amorphous SiO2 with 4.1 OH per nm², reaction O-H* + Si3H8 → O-SiH(SiH3)2* + H2, 1.45 nm² cell
functional: r2SCAN+rVV10
remark: this method missed its lab check on barriers; one patch of a glass that a learned potential made; the slab has a lower form
Ea from the adsorbed state: 1.65 eV
saddle-point energy relative to the isolated reactants: 1.00 eV

otherwise H-covered Si(001)-2×1 with rebonded SB steps, reaction CH3* + H* → CH4(g) (recombinative desorption) at two neighbouring rebonded atoms at a step's foot (Si-CH3 and Si-H), 4.73 nm² cell
functional: r2SCAN+rVV10
remark: this method missed its lab check on barriers; a state with two lone dangling bonds may have a lower, spin-polarized form
Ea: 3.08 eV
energy barrier of the reverse surface reaction, from adsorbed products: 1.11 eV

amorphous Si3N4 with 4.3 NH2 and 4.3 NH per nm², reaction N-H* + MoO2(acac)2 → N-MoO2(acac)* + Hacac (MoO2(acac)2 = bis(acetylacetonato)dioxomolybdenum), 2.33 nm² cell
functional: rev-vdW-DF2//r2SCAN+rVV10
remark: r2SCAN+rVV10 missed its lab check on barriers; a lower path may exist; its edge-sharing tetrahedra may be unusually reactive; one patch of a glass that a learned potential made; the slab has a lower form
Ea from the adsorbed state: 0.68 eV
saddle-point energy relative to the isolated reactants: -0.33 eV